Simulation summary

compound	symmetry	case	functional	remark	largest spin moment on one atom [μB]
lithium thallium manganese bromide (Li2TlMnBr6)	P-1	-	LDA	-	3.694
MnV2ZrO6	R3	-	TM	-	4.355
chromium oxide (Cr2O3)	-	film with its surfaces parallel to the (010) planes, about 8 Å thick	r2SCAN	not the ground state	2.919
thallium chromium vanadium iodide (TlCrVI6)	P312	(11-20) surface plane, 3.5 Å film	r2SCAN	-	3.474
rubidium magnesium manganese fluoride (Rb2MgMnF6)	Fm-3m	-	mBEEF	-	4.649
lanthanum iron aluminum oxide (La2FeAlO6)	C2/m	-	r2SCAN+rVV10	not the ground state	4.043
CuNb2O6	-	(100) film, about 11 Å thick (on the ordered crystal's own axes), with Se for the outermost O	HISS	-	0.791
GdBiO4	C2/c	-	TASK	-	6.746
cesium manganese chloride (Cs2MnCl6)	Fm-3m	(110) surface plane, 14.3 Å film	r2SCAN	-	3.010
aluminum niobium oxide (AlNbO4)	P2	phosphorus dopant on an oxygen site (site 4 of 6), 1 in 24	HSE06	doubtful: differences from other cells or methods may come from unequal k-meshes, smearings or other settings	0.494
La3CuO6	Cmc21	-	PBEsol	-	0.786
monazite-type LaCrO4	-	-	r2SCAN+rVV10	-	0.808